reaction Mo(C6H6)2* → Mo(cyclo[CCHCHCHCHCH])(C6H6)* + H* on Mo(110) precovered with 11.4 O per nm², simulation cell of 1.75 nm² in the surface plane by rev-vdW-DF2 (remark: this method missed its lab check on clean surfaces' barriers; the layer has a lower arrangement that the search missed; the barrier may be too high, as the path starts above the reactants' lowest state; the layer rearranges into a higher form than its reference, and a lower one may exist; it binds differently on the clean surface; the clean surface's cell may differ in width) → transition-state energy relative to that on the clean surface, both referenced to the gas phase 0.79 eV
one Ti atom on free-standing pristine monolayer InSe, at its deepest site by r2SCAN+rVV10 (remark: a lower state that displaces an atom of the sheet isn't counted) → vertical distance from the sheet midplane 0.00 Å, Bader charge on the Ti atom 1.02 e, Hirshfeld-partitioned spin magnetization on Ti 1.50 μB, total spin moment of the cell 2 μB, shortest Ti–Se distance d_min 2.58 Å, shortest Ti–In distance d_min 2.69 Å
fluorinated β-Ga2O3 (010) surface with an F coverage of 11.6 nm⁻², ligand transfer F* + SiHCl(CH3)2 → H* + SiFCl(CH3)2, which hands H to a top Ga atom (originally bonded to 3 F and 2 O), lateral cell area of 1.37 nm² by r2SCAN+rVV10 (remark: this method missed its lab check on barriers; the surface is metastable, as it has a lower form) → activation energy Ea, referenced to the adsorbed state 0.52 eV, ETS − E_separated reactants -0.53 eV, Ea,rev (from the adsorbed products) 0.96 eV, max_(i<j) (Ej − Ei) along the reaction path, including desorption 0.99 eV
gaseous (dimethylamino)trimethylsilane (SiMe3(NMe2)), Si atom (bonded to N and 3 C), isolated molecule by HSE06 ΔSCF on r2SCAN+rVV10 geometries → vacuum-referenced Si 2p3/2 core-level binding energy calibrated against one experimental peak 105.88 eV, XPS chemical shift of Si 2p3/2 vs. Si bonded to 4 H in SiH4(g) -1.22 eV
amorphous In-Ga-Zn-O (In:Ga:Zn = 1:3:6), Zn atom (bonded to 4 O; 2.55 Å from the defect) at interstitial H (charge -1; as H on metal; nearest metals Ga at 1.6 Å, Zn at 1.9 Å, Zn at 2.6 Å, Ga at 2.7 Å and Ga at 3.1 Å) by HSE06 on r2SCAN geometries (remark: such values missed their lab check; a learned potential made the glass; usually not the lowest form at this charge) → ⁶⁷Zn quadrupolar coupling constant C_Q -18.4 MHz
Cl-terminated Si(111), reaction AsH3(g) + Cl* → AsH2* + HCl(g) (exchange with a surface group; the two bonds swap partners) at a surface Si atom, periodic cell with a 1.15 nm² cross section by rev-vdW-DF2//r2SCAN+rVV10 (remark: not checked against measurements) → forward barrier from the adsorbed state 2.33 eV, barrier height measured from the separated reactants 2.18 eV, Ea,rev (from adsorbed products) 2.02 eV, effective activation barrier E_eff (maximum height of any state above any preceding state, desorption included) 2.33 eV
monoclinic P21/c HfO2 doped with 6.25% Ce on the cation sites, no applied stress, one SQS realization with cell contents Hf30Ce2O64 by HSE06 (remark: not checked against measurements) → orientationally averaged ε∞ 4.33
SnCl4 adsorbed on the amorphous SiO2 surface carrying 4.1 OH per square nanometre, molecular adsorption, coverage 0.69 nm⁻² by r2SCAN+rVV10 (remark: one small patch, and a learned potential made the glass; the surface is metastable, as it has a lower form) → deformation energy of the surface 0.12 eV, ΔE_def of the adsorbate 0.17 eV, interaction energy between the deformed adsorbate and the deformed surface -0.99 eV, nonlocal dispersion contribution to the adsorption energy -0.42 eV, change in vibrational zero-point energy (ZPE) due to adsorption 0.01 eV, maximum harmonic frequency of the adsorbate 404 cm^-1
the gas-phase dissociative ionization e⁻ + W(SiMe3)F5 → WF5 + SiMe3⁺ + 2 e⁻ by r2SCAN-D4//ωB97X-D3(BJ) (remark: not checked against measurements) → thermochemical threshold at 0 K 8.32 eV
substitutional W on the Ni site in amorphous Ni60Nb40, site-averaged by r2SCAN (remark: this method missed its lab check; a learned potential made the glass; only 1 site gave a value; sites were chosen for an easy hop of the host's atom) → ΔQ relative to Ni self-diffusion (ΔEm − Eb, vacancy mechanism, Eb > 0 for attraction) -0.01 eV
isolated system of one neutral manganese atom and one neutral indium atom, positive sign corresponds to δ+ on In, lowest electronic state obtained by scalar-relativistic r2SCAN → dipole moment at a separation of 2.2 Å -1.29 D, dipole moment at a separation of 2.4 Å -1.23 D, dipole moment at a separation of 2.6 Å -1.26 D
monoclinic P21/c ZrO2 with 6.25% cation-site Gd doping and 1.56% of O sites vacant for charge compensation, epitaxial constraint: polar phase (001), biaxial strain -3%, orientation of lowest energy for this phase, 1 SQS, Zr30Gd2O63 by PBEsol (remark: not checked against measurements; the monoclinic phase is strongly distorted) → shortest cell edge in the pseudocubic setting 4.924 Å, intermediate-length cell edge in the pseudocubic setting 5.104 Å, maximum pseudocubic lattice parameter 5.475 Å
amorphous Al2O3 capped with amorphous HfO2, O atom (bonded to 1 Al at 1.88 Å and 2 Hf at 2.05 to 2.16 Å; 2.8 Å from the defect's centre; 1.7 Å into the amorphous HfO2 from the interface) at an O vacancy (charge +2; 3.1 Å into the amorphous HfO2 from the interface) in a stack by HSE06 ΔSCF (remark: atoms' shifts narrowly missed their lab check; one small model of the interface) → O 1s core-level shift relative to the same atom in the defect-free structure 0.87 eV
baddeleyite-type hafnium oxide, Cu replacing Hf, under the most favourable growth conditions for the dopant, Δμ_Cu = -0.47 eV and Δμ_Hf = -9.21 eV relative to the elemental phases by r2SCAN with HSE06 band edges (remark: not checked against measurements) → formation energy at the VBM for charge state +3 2.30 eV, formation energy at the VBM for charge state +2 2.38 eV, formation energy at the VBM for charge state +1 2.97 eV, formation energy at the VBM for charge state 0 3.79 eV, formation energy at the VBM for charge state -1 4.53 eV, formation energy at the VBM for charge state -2 6.44 eV
O-covered Ir(111) (0.25 ML, fcc sites, 2×2), surface Ir atom (bonded to 9 Ir, and to Xe of the adsorbate; 1.2 Å below the adsorbate-free surface's top heavy atom) beside reacted XeF2 (split into Xe (on Ir) and 2 × F (on Ir)), areal coverage of 0.98 per square nanometer by r2SCAN+rVV10 (remark: other products may be lower) → shortest Ir-Ir bond distance 2.70 Å, largest bonded Ir–Ir distance 2.72 Å, Ir–Xe(ads) bond length 3.05 Å
La:Hf0.5Zr0.5O2 in the antipolar Pbca phase, 6.25 cation% La, with compensating V_O on 1.56% of O sites, epitaxial constraint: polar phase (111), biaxial strain 0%, orientation of lowest energy for this phase, 1 SQS, Hf15Zr15La2O63 by r2SCAN+rVV10 → Bader charge of La (average) 2.14 e, Bader charge of Hf (average) 2.73 e, Bader charge of Zr (average) 2.68 e, Bader charge of O (average) -1.36 e
adlayer of atomic Ru on Ru/Si-terminated CsCl-type RuSi(110), simulation cell of 0.97 nm² in the surface plane by r2SCAN+rVV10//rev-vdW-DF2 (remark: not checked against measurements) → mean energy of formation per adsorbate from Ru(s) at 1.0 per nm² 1.65 eV
β-Si3N4 (0001) with surface densities of 6.0 nm⁻² for NH2 and 6.0 nm⁻² for NH, surface N atom (bonded to H and Si, and to Si of the adsorbate; donating an H bond to N; level with the adsorbate-free surface's top heavy atom) beside the adsorbed product of the step N-H* + SiH2(NHtBu)2 → N-SiH2(NHtBu)* + tBuNH2, areal coverage of 0.67 per square nanometer by r2SCAN on r2SCAN+rVV10 geometries (remark: the product may have lower forms) → N Bader charge (ground state) -2.03 e, Bader charge on N in the core-hole state, including the charge of the hole -1.60 e
homogeneous gas reaction in which TiF4 and SiCl4 swap ligands to yield TiClF3 and SiCl3F by CCSD(T)//ωB97X-D3(BJ) (remark: not checked against measurements) → H(products) − H(reactants) at 298 K -31.6 kJ/mol
a-InGaZnO4, Ga atom (bonded to 4 O at 1.82 to 1.91 Å), pristine structure from quench run 1 by HSE06 on r2SCAN geometries (remark: such values missed their lab check; a learned potential made the glass) → gallium-71 quadrupolar coupling C_Q 19.5 MHz
monoclinic (P21/c) ZrO2 with B on 6.25% of the cation sites and compensating vacancies on 1.56% of the O sites, stress-free, one quasi-random Zr30B2O63 cell by PBEsol (remark: not checked against measurements) → energy difference from the polar Pca2_1 phase, E − E(Pca2_1) -62.6 meV per formula unit
gas-phase reaction GaMe2Cl + HF → GaMe2F + HCl by r2SCAN-D4//PBE0-D3(BJ) → molar enthalpy of reaction, Δ_rH_m, at 298 K 23.0 kJ/mol
Al(EtCp) adsorbed on Al/Ni-terminated NiAl(110) by detailed balance with unit sticking on r2SCAN+rVV10//rev-vdW-DF2 (remark: the same calculation in rev-vdW-DF2 missed its lab check on binding energies) → base-10 logarithm of the desorption rate constant in s⁻¹ at 200 °C -14.0, base-10 logarithm of the desorption rate constant in s⁻¹ at 300 °C -8.4, base-10 logarithm of the desorption rate constant in s⁻¹ at 400 °C -4.6
gaseous FCO, name: fluoroformyl radical by ωB97X-D3(BJ) → zero-point vibrational energy (ZPVE) 0.227 eV
Pd at the coincidence interface of Cu(111) with bcc Ta(110), one solute atom per 0.78 nm², matched at 14:10 surface cells, rotated by 10.2°, Ta strained by 3.1% and -2.7% by r2SCAN (remark: not checked against measurements; an idealized interface, with no sites tried inside the Ta; the conductor would break within itself first) → ΔE_seg at the Ta fracture surface, referenced to the substitutional solute in bulk Cu (< 0 favors segregation) -0.77 eV
otherwise H-covered 4H-SiC(0001) with bilayer steps, reaction SiH3* + H* → SiH2* + H2(g) (elimination from an adsorbed fragment; the group's H leaves with the other site's H, and its Si atom bonds to that site) at two neighbouring atoms of a step's edge (C-SiH3 and C-H), 2.62 nm² cell by RPBE//r2SCAN+rVV10 (remark: not checked against measurements) → E_act, measured from the start of the reaction coordinate 3.26 eV, activation energy of the reverse reaction starting from the adsorbed products 1.20 eV
gaseous SiH3SiH, name: silylsilylene by binary-encounter-Bethe (BEB) theory on Hartree-Fock orbitals with an ωB97M-V threshold (remark: not checked against measurements) → Maxwellian electron-impact ionization rate coefficient at Te = 2 eV 5.3e-16 m³/s, Maxwellian electron-impact ionization rate coefficient at Te = 3 eV 3.5e-15 m³/s, Maxwellian electron-impact ionization rate coefficient at Te = 5 eV 1.9e-14 m³/s, Maxwellian electron-impact ionization rate coefficient at Te = 10 eV 8e-14 m³/s
diamond (carbon), O-N pair (O_C–N_C), charge +1, atom: O with 3 C at 1.51 to 1.52 Å, part of the defect by r2SCAN ΔSCF (remark: such values missed their lab check) → O 1s core-level binding energy shift relative to interstitial O in charge state 0 3.16 eV, initial-state component of the O 1s XPS chemical shift, referenced to the oxygen interstitial in the 0 charge state 4.34 eV, final-state screening term in ΔEB(O 1s) relative to O_i(q = 0) -1.18 eV
anion dissociation (CrO2(OH)⁻ → CrO(OH)⁻ + O, gas phase) by ωB97M-V//ωB97X-D3(BJ) (remark: not checked against measurements; unsure, as CCSD(T) disagrees; the double hybrid and the other functionals disagree) → fragmentation energy at 0 K 5.97 eV
In2O3:W (Ia-3, [W] = 9.5×10²⁰ cm⁻³, 3.12% of In sites), uncharged dopants in a regular array, each next to 6 oxygen atoms, r2SCAN lattice as before doping, point symmetry 2 at the dopant, SOC ignored by HSE06 on r2SCAN geometries (remark: not checked against measurements) → theoretical bandgap of the undoped material 2.587 eV
single Cu adatom on uncoated ZrN(100) by r2SCAN+rVV10 (remark: the program warned about an electronic state) → d(ad–N), shortest, most stable site 2.05 Å, height above the topmost atom of the clean surface at the most stable adsorption site 1.86 Å, Bader charge at the lowest-energy site -0.53 e, magnitude of the adatom's Hirshfeld magnetic moment (spin only) at the lowest-energy site 0.00 μB
gas-phase dissociation Hf(OMe)4(NCMe) → Hf(OMe)4 + MeCN, NCMe: acetonitrile by PBE0-D3(BJ)//ωB97X-D3(BJ) (remark: not checked against measurements) → ΔE_diss(0 K) 0.28 eV